DFT results

amorphous InGaZnO4 cooled from the melt at 3 K/ps, In atom (neighbours O at 2.00, 2.01, 2.20, 2.21 and 2.39 Å; nearest metal Zn at 3.08 Å; 3.88 Å from the defect) at an O vacancy (charge +2; the missing O was bonded to 2 Ga and 1 Zn; nearest metals Ga at 1.9 Å, Ga at 2.0 Å, Zn at 2.7 Å, Zn at 2.8 Å and Zn at 3.2 Å) by r²SCAN (remark: not checked against measurements; a learned potential made the glass; without the cell's charged background, about 0.2 eV higher per unit of positive charge; with the core hole its sign may differ) → initial-state In 1s binding-energy shift (relative to its element's mean in the defect-free film) 0.25 eV, initial-state In 1s binding-energy shift (relative to the same atom without the defect) 0.74 eV
CH2C(O)O* + O* → CHC(O)O* + OH* on Rh(111) by RPBE//rev-vdW-DF2 → activation barrier from the separately adsorbed reactants 1.76 eV
reaction 9 Cu(dmap)2(g) + 22 [Al(CH3)2Cl]2(g) → Cu9Al4(s) + 18 Al(dmap)(CH3)2(g) + 22 Al(CH3)Cl2(g) + 30 CH3(g), dmap: 1-dimethylamino-2-propoxide by ωB97M-V with measured sublimation enthalpies and rev-vdW-DF2's formation energy of the solid (remark: this method missed its lab check) → reaction enthalpy at 298 K 39.92 eV
OH-terminated α-cristobalite SiO2(101), 4.9 single SiOH/nm², reaction O-GaMe2* + NH3 → O-GaMe(NH2)* + CH4 (co-reactant's ligand exchange; following O-H* + GaMe3 → O-GaMe2* + CH4; the grafted Ga is bonded to one O and one OH of the surface), in-plane supercell area 1.63 nm² by transition-state theory on rev-vdW-DF2//r2SCAN+rVV10 (remark: r2SCAN+rVV10 missed its lab check on barriers) → log10 of the rate constant of crossing the barrier in s⁻¹ (from the adsorbed state, 400 °C) 2.8
clean Ge(001)-(2×1) surface, ε_xx = ε_yy = +1.5%, reaction Ge2H6(g) → GeH3* + GeH3* (dissociative adsorption; the two halves go to the two atoms of one dimer) at whichever two nearby dimer atoms give the lowest path (bare Ge and bare Ge), in-plane supercell area 2.64 nm² by r2SCAN+rVV10 (remark: not checked against measurements) → adsorption energy before reaction (negative if bound) -0.62 eV, reaction energy (from the separated reactants to the product) -1.98 eV
a-HfO2 (6.7 OH/nm²), reaction [C2H5O]* + Ru(tmm)(CO)3 → [C2H5O]Ru(tmm)(CO)2* + CO (Ru(tmm)(CO)3 = tricarbonyl(trimethylenemethane)ruthenium) at a full inhibitor layer of ethanol (bound by EtOH + OH* → C2H5O* + H2O; 5.9 per nm²), less one molecule per cell,, in-plane cell area 1.19 nm² by optB88-vdW//r2SCAN+rVV10 (remark: not checked against measurements; a higher saddle may lie on the way; from a constrained structure, not a true saddle; one patch of a glass that a learned potential made; the constraint may raise the top) → transition-state energy (relative to the separated reactants) 2.49 eV, activation barrier (from the adsorbed state) 3.30 eV
4H-SiC, B(C)–O(i) center, 4H polytype, charge 0, spin 1/2, on the hexagonal site of C, about Cs symmetry, nucleus: B with 1 O at 1.40 Å and 3 Si at 1.89 to 2.09 Å, part of the defect and with the most spin by HSE06 (remark: this charge is never the stable one) → quadrupole coupling eQVzz/h of ¹¹B -2.53 MHz, field-gradient asymmetry η 0.68, net spin on the atom (in its Voronoi cell) 0.432 electrons, net s spin on the atom (in its PAW sphere) 0.015 electrons, net p spin on the atom (in its PAW sphere) 0.225 electrons
decomposition of adsorbed CCHCCO to adsorbed CCHC and adsorbed CO on the Ru(10-11) surface by rev-vdW-DF2 (remark: not checked against measurements) → reaction energy (each species adsorbed separately) -0.77 eV
MgO (Fm-3m), vacancy of Mg, charge +2, spin 2, about D4h symmetry, nucleus: O with 6 Mg at 2.08 to 2.14 Å, 2.94 Å from the atom with the most spin, mean of 8 alike by HSE06 (remark: HSE06, which gave the structure, may spread the hole too far) → principal ¹⁷O hyperfine value (smallest in size) 0.82 MHz, principal ¹⁷O hyperfine value (middle in size) 0.84 MHz, principal ¹⁷O hyperfine value (largest in size) -3.23 MHz, core-polarization part of the isotropic ¹⁷O hyperfine coupling 1.08 MHz
the reaction CHNH* → CNH* + H* on Si-terminated IrSi(011) (axes b < a < c) by harmonic transition-state theory on RPBE//rev-vdW-DF2 → log10 of the forward rate constant in s⁻¹ (200 °C) 1.8, log10 of the forward rate constant in s⁻¹ (300 °C) 3.8, log10 of the forward rate constant in s⁻¹ (400 °C) 5.2, log10 of the backward rate constant in s⁻¹ (300 °C, per site at unit coverages) 7.0
β-Si3N4(0001) with surface densities of 6.0 nm⁻² for NH2 and 6.0 nm⁻² for NH, band of the antisymmetric Si-N stretch of NH bonded to two Si (one mode per cell) at the reacting site after the step N-H* + SiMe3Cl → N-SiMe2Cl* + CH4, 1.5 nm² per periodic cell by r2SCAN+rVV10 (remark: the product may have lower forms) → mean length of the stretching bonds 1.706 Å, Cartesian force constant between the bond's two atoms (along the bond) 21.3 eV/Å², share of the named motion in the band 70 %
a-Al2O3 (7.2 OH/nm²), N atom (bonded to 2 H and C, and to Al of the surface) of intact adsorbed MeNH2, adsorbed at an areal density of 0.90/nm² by r2SCAN+rVV10 (remark: one small patch, and a learned potential made the glass; the surface is metastable, as it has a lower form) → bond length N-H 1.02 Å, bond length N-C 1.48 Å, bond length N-Al (to the surface) 2.03 Å, height above the adsorbate-free surface's top heavy atom 0.0 Å
GaN(10-10), with one F on each top Ga and one H on each top N, band of the antisymmetric Ga-N stretch of NH bonded to three Ga (mixed with the skeletal bend at NH bonded to three Ga; skeletal bend at Ga bonded to F and three N; 11 modes per cell), 1.0 nm² per periodic cell by r2SCAN+rVV10 → mean length of the stretching bonds 1.942 Å, Cartesian force constant between the bond's two atoms (along the bond) 9.1 eV/Å²
amorphous phase of In-Ga-Zn-O with 1:1:2 cation stoichiometry, Zn atom (neighbours O at 1.97, 1.98, 2.01 and 2.01 Å; nearest metal Zn at 2.87 Å; 5.08 Å from the defect) at an O vacancy (charge +1; the missing O was bonded to 2 Ga and 1 Zn; nearest metals Ga at 1.9 Å, Zn at 2.6 Å, Ga at 2.9 Å, Zn at 3.1 Å and Zn at 3.2 Å) by r²SCAN (remark: a learned potential made the glass; this form is never the stable one in HSE06) → net s spin on the atom (in its PAW sphere) 0.004 electrons, net p spin on the atom (in its PAW sphere) 0.003 electrons, net d spin on the atom (in its PAW sphere) 0.002 electrons
bare W(110), MoCl5 adsorbed on a full inhibitor layer of 3-hexyne (bound by hexyne → C6H9* + ½ H2; 3.4 per nm²), 1.48 nm² cell by transition-state theory on optB88-vdW//r2SCAN+rVV10 (remark: not checked against measurements; each molecule is taken to wait as the bound ion; the adsorbed precursor is ionized, so this holds only at about one per cell; with estimated vibrations) → Arrhenius activation energy of molecular desorption (400 °C) 1.32 eV, log10 of the rate constant of molecular desorption in s⁻¹ (250 °C) 4.1, log10 of the rate constant of molecular desorption in s⁻¹ (400 °C) 6.9, log10 of the rate constant of molecular desorption in s⁻¹ (550 °C) 8.7
C2H6 adsorbed on Mo(111) by detailed balance with unit sticking on r2SCAN+rVV10//rev-vdW-DF2 (remark: the same calculation in rev-vdW-DF2 missed its lab check on binding energies) → log10 of the desorption rate constant in s⁻¹ (200 °C) 10.5, log10 of the desorption rate constant in s⁻¹ (300 °C) 11.1, log10 of the desorption rate constant in s⁻¹ (400 °C) 11.5
the aqueous cleavage of the Si-O bond of Si(OSiH3)F2-OSiH3 (a cluster model of SiO2) by H2O2 (keeping its O-O bond), 3 further explicit waters, etchant at 1 mol/L, associative path by ωB97M-V/C-PCM//B3LYP-D4 (remark: this method missed its lab check; in ωB97M-V/SMD it lies below a neighboring minimum, so is no barrier from that side) → Gibbs energy of the first transition state relative to the separated reactants (Si-O forms and H transfer, 25 °C) 57.8 kJ/mol
molybdenum silicide MoSi2 (#139), freestanding 0.78-nm-thick (001)-oriented thin film, 6-atomic-layer slab, both surfaces Si-terminated, unrelaxed spacing of 1.29 Å to the subsurface Mo layer, ordered O adlayer (9.7 atoms/nm²) on the top surface, T = 300 K, transport along [010] by r²SCAN (remark: not checked against measurements; partly reconstructed from the ideal cut; for the clean film: very sensitive to the Fermi level) → ratio to the clean film's ballistic conductance (along the same crystal direction) 0.888
gaseous aluminium tribromide (AlBr3), Al atom (bonded to 3 Br), single molecule in vacuum by r2SCAN on r2SCAN+rVV10 geometries → Bader charge of Al (ground state) 2.25 e, Bader charge of Al (with the core hole, counting its charge) 2.12 e
dissociation step *CoH(PF3)2 → *CoH(PF3) + *PF3 on the (110) facet of CoAl terminated by both Al and Co by harmonic transition-state theory on RPBE//rev-vdW-DF2 (remark: a ligand is bound by another atom than usual; the program warned about an electronic state; no saddle, as the path falls straight to the products) → log10 of the backward rate constant in s⁻¹ (300 °C, per site at unit coverages) 8.6
HF2⁻-induced splitting of the Si–N bond of the water-solvated silicon nitride cluster Si(NH2)2F-NHSiH3, 3 additional explicit water molecules, 1 M etchant, associative pathway, not the lowest path found by LC-ωPBE-D3(BJ)/SMD//B3LYP-D4 (remark: this method missed its lab check; ωB97M-V's Si-N barriers are far below those from measured etch rates) → Gibbs energy barrier at 25 °C (largest rise from the reactants or any minimum reached first) 66.2 kJ/mol
ion-pair channel e⁻ + La(CF3)2(g) → La(CF3)⁺(g, rearranged) + CF3⁻(g) + e⁻ by ωB97M-V//ωB97X-D3(BJ) (remark: not checked against measurements; the neutral has a lower form) → thermochemical threshold energy at 0 K 5.35 eV
CH2C* on Si-terminated NiSi2(111) by optB88-vdW//rev-vdW-DF2 (remark: the same calculation in rev-vdW-DF2 missed its lab check) → formation energy (against CH4(g) and H2(g)) 2.74 eV
ClF3 adsorbed on the hydroxylated monoclinic ZrO2 (-111) surface (4.5 bridging OH/nm²), coverage 0.75 per nm², reacted: split into FCl (on O) and 2 × F (on Zr), 2 Cl-F bonds opened by RPBE-D3//r2SCAN+rVV10 (remark: not checked against measurements; other products may be lower) → reactive adsorption energy from the gas (negative if exothermic) -2.35 eV